Compound & Symmetry & Case & Method & Remark & Result \\
\hline
Co₃In₂O₈ & C2/m, monoclinic & neutral missing In atom, supercell of 26 atoms & r2SCAN+rVV10 & - & D(E) averaged from about 0.4 eV below to about 0.4 eV above EF 0.335 states/eV per atom; spin polarisation near the Fermi level -71.79 %; net spin magnetisation per cell 5 μ_B; maximum spin magnetic moment on a single atom 0.621 μ_B \\
PtNi₃Si₄ & P2₁/m, monoclinic & - & DFT (r2SCAN) & - & D(E) averaged from about 0.4 eV below to about 0.4 eV above EF 0.276 states/eV per atom \\
Sr₃Cu₂Ge₃ & Cmcm, orthorhombic & neutral missing Sr atom (9-fold site), supercell of 32 atoms & DFT (r2SCAN) & - & D(E) averaged from about 0.4 eV below to about 0.4 eV above EF 0.464 states/eV per atom \\
NbPt2 & Immm & Ag substituting for Nb, 1 in 9 & hybrid DFT (HSE06) & - & D(E) averaged from about 0.4 eV below to about 0.4 eV above EF 0.463 states/eV per atom \\
Sc₃AsS & P2₁/m, monoclinic & - & hybrid DFT (HSE06) & - & D(E) averaged from about 0.4 eV below to about 0.4 eV above EF 0.436 states/eV per atom \\
K₃Na₃Nb₈P₅O₃₅ & R32, rhombohedral & F replacing O (site 6 of 7), 1 out of 35 & hybrid DFT (HSE06) & doubtful: the average over energy may be far from the value at the Fermi level itself, and can even change the other way & D(E) averaged from about 0.4 eV below to about 0.4 eV above EF 0.117 states/eV per atom \\
PtCu3 & P63/mmc & Ga substituting for Pt, 16.7% Ga & DFT (PBEsol) & - & D(E) averaged from about 0.4 eV below to about 0.4 eV above EF 0.328 states/eV per atom \\
AgZn7Ga4 & P-3m1 & Mg substituting for Ag, 1 in 4 & DFT (PBEsol) & - & D(E) averaged from about 0.4 eV below to about 0.4 eV above EF 0.273 states/eV per atom \\
W3Ge & Pm-3n & neutral H interstitial, 32-atom cell & DFT (r2SCAN) & - & D(E) averaged from about 0.4 eV below to about 0.4 eV above EF 0.433 states/eV per atom \\
W₃VS₆Se₂ & Imm2, orthorhombic & - & optB88-vdW & - & D(E) averaged from about 0.4 eV below to about 0.4 eV above EF 0.337 states/eV per atom \\
ordered Ta₀.₅Nb₀.₅W₇ & Cmmm, orthorhombic & - & hybrid DFT (HSE06) & - & D(E) averaged from about 0.4 eV below to about 0.4 eV above EF 0.298 states/eV per atom \\
V3B2 & P4/mbm & Ni substituting for V (12-fold site), 16.7% Ni & hybrid DFT (HSE06) & - & D(E) averaged from about 0.4 eV below to about 0.4 eV above EF 0.375 states/eV per atom \\